Computed values

Compound  Symmetry  System  Method  Remark  Result
zinc blende AlP  -  S dopant on a P site  r2SCAN with HSE06 band edges + a hydrogenic model with r2SCAN's band mass  this method missed its lab check  charge-state transition level (+/0) referenced to the VBM 2.23 eV; charge-state transition level (+/0) under the CBM 0.05 eV
Ir_5 cluster supported on a MoS₂ monolayer  -  lowest form found, unreacted with the surface  rev-vdW-DF2  the same calculation in r2SCAN+rVV10 missed its lab check; rests on an intact structure that is metastable against reacting with the surface; the program warned about an electronic state  energy required to break up into separate 3- and 2-atom clusters on the surface 3.34 eV
Si  -  Pt interstitial defect, charge +1, spin 1/2, about C2h symmetry, nucleus: Si with 4 Si at 2.35 to 2.37 Å, 3.75 Å from the atom with the most spin, mean of 4 alike  hybrid DFT (HSE06)  probably depends on the cell's size; the isotropic part lacks core polarization  smallest-magnitude principal value of the ²⁹Si hyperfine tensor -3.59 MHz; ²⁹Si A-tensor principal component of second-largest magnitude -3.65 MHz; ²⁹Si A-tensor eigenvalue of greatest magnitude -8.96 MHz
a-In–Ga–Zn–O with cation ratio In:Ga:Zn = 5:1:6  -  O atom (bonded to 1 In, 1 Ga and 1 Zn; to 2 In, 1 Ga and 1 Zn without the defect; 2.68 Å from the defect) at an O vacancy (charge +2; the missing O was bonded to 2 In and 1 Ga; nearest metals In at 2.2 Å, Ga at 2.5 Å, Zn at 3.2 Å, Zn at 3.3 Å and In at 3.3 Å)  DFT (r2SCAN)  not checked against measurements; a learned potential made the glass; includes a lasting rearrangement of the glass; without the cell's charged background, about 0.2 eV higher per unit of positive charge; with the core hole its sign may differ  ΔE_B(O 1s, initial state) with respect to the pristine-film O average 0.59 eV; O 1s BE shift (initial state only, same atom, defective minus pristine) -0.42 eV
polar dissociation of an isolated ZrCl₄(PH₃) molecule to ZrCl₃(PH₃)⁺ and Cl⁻ by electron impact  -  -  r2SCAN-D4//ωB97X-D3(BJ)  not checked against measurements  0 K thermochemical threshold energy 7.57 eV
H-transfer step from adsorbed CHCCCH to the Ru(101̄5) surface, CHCCCH* → CHCCC* + H*  -  -  r2SCAN+rVV10//rev-vdW-DF2  the same calculation in rev-vdW-DF2 missed its lab check  transition-state energy relative to the adsorbed reactant 0.78 eV; E_TS relative to the gas-phase reactant -4.61 eV
OH-terminated amorphous HfO₂ (6.7 OH nm⁻²)  -  reaction Si(nBu)(OH)3 → Si(nBu)(OH)2* + OH* (Si(nBu)(OH)3 = butyltrihydroxysilane), 1.19 nm² cell  HSE06-D3(BJ)//r2SCAN+rVV10  r2SCAN+rVV10 missed its lab check on barriers; one patch of a glass that a learned potential made; other bonds change too  activation energy from the adsorbed state 0.79 eV; transition-state energy relative to the separated reactants -1.22 eV
gaseous MoCl(NCMe)2  -  name: bis(acetonitrile)chloromolybdenum  ωB97X-D3(BJ)  -  r(Mo-Cl) 2.386 Å; distance from the Mo centre to the nearest ligand N atom 2.135 Å; longest centre–ligand distance r_max(Mo–N) 2.741 Å; smallest Cl–Mo–N bond angle 94 deg; maximum Cl-Mo-N angle 180 deg; N-Mo-N bond angle 86 deg
hydrogen interstitial defect in a-Ga-Zn-O, Ga/Zn = 2/1  -  168-atom sample no. 4  HISS + transition-state theory with r2SCAN prefactors  a learned potential made the glass; the activation energy is too high, to judge by measurements  log10 of the defect diffusion coefficient in cm²/s for charge state +1 at 100 °C -22.1; log10 of the defect diffusion coefficient in cm²/s for charge state +1 at 200 °C -17.6; log10 of the defect diffusion coefficient in cm²/s for charge state +1 at 300 °C -14.6; log10 of the defect diffusion coefficient in cm²/s for charge state +1 at 400 °C -12.5
Lu,Nb-codoped polar orthorhombic ZrO₂ (Pca2₁) with 12.5% Lu and 12.5% Nb on the cation sites  -  stress-free, one quasi-random Zr24Lu4Nb4O64 cell, uniform polarization reversal with oxygen crossing the cation planes, through Pbcm  r2SCAN+rVV10  -  transition-state volume per cation 33.13 Å³; calculated energy gap (at the transition state) 3.45 eV
pristine Si₀.₅Ge₀.₅(100) with buckled dimers in a p(2×2) arrangement  -  surface Ge atom (bonded to Si and 2 Ge, and to Si of the adsorbate; 0.3 Å below the adsorbate-free surface's top heavy atom) beside reacted SiMe3Cl (split into C3H9Si (on Ge) and Cl (on Si)), coverage 0.82 per nm²  HSE06 ΔSCF on r2SCAN+rVV10 geometries  its lab check passed, but had no case like this; one random arrangement of the alloy; a 3p hole stands in for the 3d one; other products may be lower  Ge 3d5/2 core ionization energy (relative to the vacuum level of the surface with no adsorbate, calibrated using one experimental peak) 33.90 eV; binding energy offset of the germanium 3d5/2 photoemission peak from the substrate's own peak -0.04 eV
a-In-Zn-O (cation ratio In:Zn = 1:2)  -  In atom (bonded to 4 O; 3.75 Å from the defect) at interstitial H (charge -1; as H on metal; nearest metals Zn at 1.7 Å, Zn at 1.8 Å, In at 2.1 Å, Zn at 3.1 Å and Zn at 3.7 Å)  HSE06 on r2SCAN geometries  such values missed their lab check, which had only other elements; a learned potential made the glass; usually not the lowest form at this charge  nuclear quadrupole interaction constant C_Q(¹¹⁵In) 255 MHz
transition state for the gas-phase protolysis reaction MoOCl₄ + HCOOH → MoO(HCOO)Cl₃ + HCl  -  singlet path  ωB97X-D3(BJ)  -  length of the forming H–Cl bond 1.29 Å; MBO of the forming H–Cl bond 0.96
boron-doped SiGe (F-43m) with a dopant concentration of 8.7×10²⁰ atoms/cm³ (3.7% of the silicon replaced)  -  ordered alloy, periodic array of neutral dopants, at the undoped r2SCAN lattice, no spin-orbit coupling  LAK on r2SCAN geometries  not checked against measurements  calculated band gap of the pristine host 1.111 eV
amorphous In-Ga-Zn oxide (In:Ga:Zn = 2:2:1)  -  O atom (bonded to 1 In, 1 Ga and 1 Zn; 3.16 Å from the defect) at interstitial H (charge -1; as a hydroxyl; nearest metals In at 2.6 Å, In at 2.6 Å, In at 2.8 Å, Zn at 3.1 Å and In at 3.2 Å)  LAK on r2SCAN geometries  such values missed their lab check; a learned potential made the glass; metals trap two of the electrons, and in HSE06 such forms are almost never as stable as charge +1; includes a lasting rearrangement of the glass  ¹⁷O quadrupole coupling constant (C_Q) 4.11 MHz
the Sc vacancy on Al/Sc-terminated L12 Al3Sc(100)  -  ideal cut, lowest-energy termination  PBEsol + transition-state theory with r2SCAN vibrations  the same calculation in r2SCAN missed its lab check on pure metals' adatoms  log10[D_defect (cm²/s)] at T = 300 °C -19.6; log₁₀ δD (surface mass transport, cm³/s, 100 °C, stoichiometric) -45.1; log₁₀ δD (surface mass transport, cm³/s, 300 °C, stoichiometric) -31.9; log₁₀ δD (surface mass transport, cm³/s, 400 °C, stoichiometric) -28.2
AlF₂I* on Al/Co-terminated CoAl(110)  -  -  detailed balance with unit sticking on RPBE//rev-vdW-DF2  the same calculation in rev-vdW-DF2 missed its lab check on binding energies; a pose with a barely broken bond is lower; some starts fell apart, so it may be short-lived  log10 k_des (s⁻¹) at 200 °C 6.4; log10 k_des (s⁻¹) at 300 °C 8.4; log10 k_des (s⁻¹) at 400 °C 9.7
reaction Cu(acac)2* + H* → Cu(acac)* + Hacac* on Al-terminated θ-CuAl2(001)  -  Hacac: acetylacetone (enol), acac: acetylacetonate  harmonic transition-state theory on optB88-vdW//rev-vdW-DF2  the same calculation in rev-vdW-DF2 missed its lab check on barriers; the surface itself rearranges; the barrier may be far too high, as the path may not begin at the reactant's lowest pose  log10 of the reverse reaction rate per site in s⁻¹ at unit coverages and 300 °C -9.3
gas-phase insertion TiCpCl3 + SiCl2 → Ti(SiCl3)CpCl2  -  -  ωB97X-D3(BJ)  -  ΔS_rxn at 298 K and 1 bar -196.6 J/(mol K); ΔZPE of reaction 6.1 kJ mol⁻¹
Al₇BN₈  Cm, No. 8  Hf dopant on a B site, an ordered alloy  DD-RSH-CAM  spin-orbit coupling matters here, and is left out; less sure for a partly filled d or f shell; a lower state may be missing; a charge may not be stable; the carriers may be the host's own; this method missed its lab check  charge-state transition level (0/-) referenced to the VBM 5.13 eV; charge-state transition level (0/-) under the CBM 0.78 eV
protolytic elimination of HCl from SiH₂Cl₂ + (CH₃)₂NNH₂ to form SiH₂ClNHN(CH₃)₂ in the gas phase  -  -  transition-state theory with Eckart tunneling on PBE0-D3(BJ)//ωB97X-D3(BJ)  the same calculation in ωB97M-V missed its lab check on rates  common logarithm of the high-pressure limiting rate coefficient in cm³ molecule⁻¹ s⁻¹ at 100 °C -18.7; common logarithm of the high-pressure limiting rate coefficient in cm³ molecule⁻¹ s⁻¹ at 200 °C -18.0; common logarithm of the high-pressure limiting rate coefficient in cm³ molecule⁻¹ s⁻¹ at 300 °C -17.4; common logarithm of the high-pressure limiting rate coefficient in cm³ molecule⁻¹ s⁻¹ at 400 °C -17.1
TiSrO₃  Pm3̄m, No. 221  cubic perovskite structure, in tension along [110], other stresses relaxed  DFT (r2SCAN)  in r2SCAN the structure is unstable, or nearly so, even before it's strained; run without spin, though a magnetic state lies lower at the highest stress  E_strain at tensile strain ε = 45% 1268.8 meV/atom; E_strain at tensile strain ε = 47.5% 1367.6 meV/atom; E_strain at tensile strain ε = 50% 1464.8 meV/atom
reaction SiI* → I* + Si* on Ru/Si-terminated CsCl-type RuSi(110)  -  -  optB88-vdW//rev-vdW-DF2  not checked against measurements  energy of reaction with all species adsorbed separately -0.04 eV
gas-phase transition state leading from HfI₄ + Si(OSiH₃)₃ to HfI₃ + SiI(OSiH₃)₃  -  doublet path; second reactant: a molecular model of an E′ centre, which is a threefold Si with an unpaired electron; surface modeled: silica  ωB97X-D3(BJ)  another of the model's groups binds in the highest saddle, which may lie too low  total spin population on the atoms of the first reactant 0.60